DFT results

crystal & case & functional & shortest bond from adsorbate N to surface Ir [Å] & largest change in C-N bond length on adsorption [Å] & largest change in C-H bond length on adsorption [Å] \\
\hline
HNEtMe adsorbed on Ir(111), with a quarter layer of O in fcc hollows (2×2) & coverage 0.98 per nm², intact & r2SCAN+rVV10 & 2.20 & 0.044 & -0.015 \\